Simulation summary

hexagonal Gd$_{2}$PtAs$_{2}$ [No. 194] by r2SCAN → heat of formation -1.49 eV per atom
tetragonal FePaO$_{4}$ [No. 109] by r2SCAN+U → heat of formation -2.92 eV per atom
rhombohedral SbF$_{3}$ (antimony(III) fluoride) [No. 148] by PBE → heat of formation -2.29 eV per atom [expt.: SbF3 (orthorhombic, Ama2): formation enthalpy -915.5 kJ/mol (298 K)]
monoclinic La$_{2}$Lu$_{4}$O$_{9}$ [No. 12] by r2SCAN → heat of formation -3.75 eV per atom
orthorhombic Li$_{2}$ReO$_{4}$ [No. 64] by PBEsol → heat of formation -1.88 eV per atom
tetragonal Ti$_{2}$MoSi$_{2}$ [No. 127] by r2SCAN → heat of formation -0.75 eV per atom
tetragonal LuTaO$_{4}$ (lutetium orthotantalate) [No. 125] by r2SCAN → heat of formation -3.50 eV per atom
monoclinic EuIn$_{4}$ [No. 12] by r2SCAN → heat of formation -0.41 eV per atom
monoclinic Bi$_{9}$I$_{2}$ [No. 11] by r2SCAN+rVV10 → heat of formation -0.11 eV per atom
W3MoAl4 [P4mm] by PBE → heat of formation -0.13 eV per atom
monoclinic K$_{2}$C$_{3}$O$_{7}$ [No. 5] by PBEsol → heat of formation -1.59 eV per atom
trigonal CuNiO$_{2}$ [No. 152] by r2SCAN → heat of formation -0.92 eV per atom
orthorhombic U$_{3}$Rh$_{3}$Ga$_{8}$ [No. 44] by r2SCAN → heat of formation -0.55 eV per atom
MgTi(BO3)2 [R-3] by HSE06 → heat of formation -2.80 eV per atom
orthorhombic Ti$_{2}$ReB$_{3}$ [No. 63] by r2SCAN → heat of formation -0.87 eV per atom
trigonal MnCl$_{2}$ (manganese dichloride) [No. 162] by r2SCAN → heat of formation -1.60 eV per atom [expt.: MnCl2 (hexagonal, R-3m): formation enthalpy -481.3 kJ/mol, or -1.663 eV/atom]